{"compound": "amorphous multicomponent oxide with In, Ga and Zn cations in a mole ratio of 1:3:2", "system": "36 Ga atoms, quenched sample no. 6, free of defects", "method": "r²SCAN", "remark": "not checked against measurements; a learned potential made the glass", "average initial-state chemical shift in Ga 1s binding energy for the 26 sites that are 4-fold coordinated by oxygen, referenced to the mean over all gallium sites [eV]": 0.06, "average initial-state chemical shift in Ga 1s binding energy for the 10 sites that are 5-fold coordinated by oxygen, referenced to the mean over all gallium sites [eV]": -0.15}
{"compound": "amorphous In-Ga mixed oxide with a molar In-to-Ga ratio of 1:2", "system": "48 Ga atoms, quenched sample no. 5, free of defects", "method": "r²SCAN", "remark": "not checked against measurements; a learned potential made the glass", "average initial-state chemical shift in Ga 1s binding energy for the 21 sites that are 4-fold coordinated by oxygen, referenced to the mean over all gallium sites [eV]": 0.02, "average initial-state chemical shift in Ga 1s binding energy for the 27 sites that are 5-fold coordinated by oxygen, referenced to the mean over all gallium sites [eV]": -0.02}
{"compound": "amorphous In-Ga mixed oxide with a molar In-to-Ga ratio of 2:1", "system": "24 Ga atoms, quenched sample no. 8, free of defects", "method": "r²SCAN", "remark": "not checked against measurements; a learned potential made the glass", "average initial-state chemical shift in Ga 1s binding energy for the 10 sites that are 4-fold coordinated by oxygen, referenced to the mean over all gallium sites [eV]": 0.01, "average initial-state chemical shift in Ga 1s binding energy for the 12 sites that are 5-fold coordinated by oxygen, referenced to the mean over all gallium sites [eV]": -0.02}
{"compound": "amorphous In-Ga-Zn oxide (In:Ga:Zn = 1:3:6)", "system": "21 Ga atoms, defect-free, quenched sample 8", "method": "r²SCAN", "remark": "not checked against measurements; a learned potential made the glass", "average initial-state chemical shift in Ga 1s binding energy for the 20 sites that are 4-fold coordinated by oxygen, referenced to the mean over all gallium sites [eV]": 0.00}